First-principles data

* double perovskite Sr₂YTaO₆, partner: Al(001), face: (1 1 -1): r2SCAN with HSE06's edges Schottky barrier for electrons against Al(001) by r2SCAN with HSE06's edges 1.14 eV, Schottky barrier for holes against Al(001) by r2SCAN with HSE06's edges 4.35 eV
* double perovskite Sr₂YSbO₆: r2SCAN with HSE06's edges Schottky barrier for electrons against Al(001) by r2SCAN with HSE06's edges 2.22 eV, Schottky barrier for holes against Al(001) by r2SCAN with HSE06's edges 3.55 eV